{"compound": "hexagonal ReSSe", "space_group": "P63mc", "method": "PBE+D3(BJ)", "mass density [g cm⁻³]": 9.191, "average nearest-neighbour interatomic distance [Å]": 2.437, "unit-cell parameter a [Å]": 3.138, "lattice constant c [Å]": 12.60, "average Re-site bond length (6 nearest neighbors) [Å]": 2.472}
{"compound": "cubic FeRhAl2", "space_group": "Fm-3m", "method": "GGA-PBEsol", "mass density [g cm⁻³]": 7.094, "average nearest-neighbour interatomic distance [Å]": 2.529, "unit-cell parameter a [Å]": 5.840, "average Fe-site bond length (8 nearest neighbors) [Å]": 2.529}
{"compound": "cubic perovskite BaZrO3", "system": "(110) in-plane biaxial strain of +1.6%", "measured": "unstrained BaZrO3 (Pm-3m): density = 6.26 g/cm³ (pycnometry)", "method": "GGA-PBE", "mass density [g cm⁻³]": 5.948, "average nearest-neighbour interatomic distance [Å]": 2.293, "shortest Zr–neighbor distance in the first coordination shell [Å]": 2.120, "largest Zr–ligand distance in the first coordination shell [Å]": 2.148, "out-of-plane strain ε_⊥ for the (110) orientation [%]": -1.057}
{"compound": "cubic LiCr2O4", "space_group": "Fd-3m", "method": "GGA-PBEsol", "mass density [g cm⁻³]": 4.264, "average nearest-neighbour interatomic distance [Å]": 1.944, "unit-cell parameter a [Å]": 8.168, "average Cr-site bond length (6 nearest neighbors) [Å]": 1.943}
{"compound": "Y3TlZnP4", "space_group": "P-43m", "system": "+1.6% biaxial strain in the (001) plane", "method": "GGA-PBE", "mass density [g cm⁻³]": 3.952, "average nearest-neighbour interatomic distance [Å]": 2.648, "shortest Zn–neighbor distance in the first coordination shell [Å]": 2.496, "largest Zn–ligand distance in the first coordination shell [Å]": 2.496, "out-of-plane strain ε_⊥ for the (001) orientation [%]": -1.569}
{"compound": "trigonal CdZnS2", "space_group": "P-3m1", "method": "rev-vdW-DF2", "mass density [g cm⁻³]": 4.504, "average nearest-neighbour interatomic distance [Å]": 2.442, "unit-cell parameter a [Å]": 4.192, "lattice constant c [Å]": 11.72, "average S-site bond length (4 nearest neighbors) [Å]": 2.512}
{"compound": "trigonal WGeSi2O8", "space_group": "P3m1", "method": "r²SCAN", "mass density [g cm⁻³]": 2.853, "average nearest-neighbour interatomic distance [Å]": 1.690, "unit-cell parameter a [Å]": 5.359, "lattice constant c [Å]": 10.31, "average W-site bond length (4 nearest neighbors) [Å]": 1.779}
{"compound": "cubic MoTe2", "space_group": "Pa-3", "measured": "MoTe2 (P63/mmc): density = 7.7 g/cm³", "method": "GGA-PBEsol", "mass density [g cm⁻³]": 7.943, "average nearest-neighbour interatomic distance [Å]": 2.746, "unit-cell parameter a [Å]": 6.647, "average Mo-site bond length (6 nearest neighbors) [Å]": 2.746}